First-principles data

[DFT-PBEsol] HfAgGe₂ (P4/nmm): electronic DOS in a window of about ±0.4 eV centered on the Fermi energy = 0.393 states/eV per atom
[DFT (r2SCAN)] Ni₂FeTaO₆ (R3): unit cell dimension a = 5.063 Å, c = 13.99 Å
[hybrid DFT (HSE06)] Mg₂SeI₂, S_Se center in a sheet, 1 out of 7: unit cell dimension a = 4.011 Å, out-of-plane distance between the outermost atoms = 6.511 Å, mean distance between the dopant and its 6 nearest neighbours = 2.715 Å, per-atom area change ΔA/A_0 = -0.600 %
[DFT (r2SCAN)] IrBi₂O₆ (Pc), Sn_Bi center (site 2 of 2), doped with 25% tin: mean distance between the dopant and its 6 nearest neighbours = 2.078 Å, relative change in mean atomic volume = 0.734 %